DFT results

Sc3InAl2N6 (Cm, No. 8)
functional: GGA-PBEsol
shortest distance from In to its first shell of neighbours: 2.210 Å
longest distance from In to its first shell of neighbours: 2.305 Å

InSbTe3 (Cm)
functional: GGA-PBEsol
shortest distance from In to its first shell of neighbours: 2.795 Å
longest distance from In to its first shell of neighbours: 2.858 Å

In5Ga3Te8 (C2, No. 5)
functional: GGA-PBEsol
shortest distance from In to its first shell of neighbours: 2.808 Å
longest distance from In to its first shell of neighbours: 3.217 Å

Sc3In2AlN6 (C2/m, No. 12)
functional: GGA-PBE
shortest distance from In to its first shell of neighbours: 2.277 Å
longest distance from In to its first shell of neighbours: 2.328 Å

In3AlP2As2 (Cm, No. 8)
functional: GGA-PBEsol
shortest distance from In to its first shell of neighbours: 2.532 Å
longest distance from In to its first shell of neighbours: 2.657 Å

In3TeSeS (Cm, No. 8)
functional: r2SCAN+D3(BJ)
shortest distance from In to its first shell of neighbours: 2.528 Å
longest distance from In to its first shell of neighbours: 2.839 Å

InAl5N6 (Cm, No. 8)
functional: r²SCAN
shortest distance from In to its first shell of neighbours: 2.089 Å
longest distance from In to its first shell of neighbours: 2.123 Å

ScIn3Al2N6 (Cm)
functional: GGA-PBEsol
shortest distance from In to its first shell of neighbours: 2.100 Å
longest distance from In to its first shell of neighbours: 2.190 Å

ScInYGaN4 (P2/m, No. 10)
functional: GGA-PBEsol
shortest distance from In to its first shell of neighbours: 2.234 Å
longest distance from In to its first shell of neighbours: 2.434 Å

InGa3O6 (Cm)
functional: GGA-PBE
shortest distance from In to its first shell of neighbours: 2.019 Å
longest distance from In to its first shell of neighbours: 2.059 Å

InGaN2 (Cm)
functional: GGA-PBE
shortest distance from In to its first shell of neighbours: 2.132 Å
longest distance from In to its first shell of neighbours: 2.202 Å

InGaS3 (C2/m)
functional: r²SCAN
shortest distance from In to its first shell of neighbours: 2.553 Å
longest distance from In to its first shell of neighbours: 2.848 Å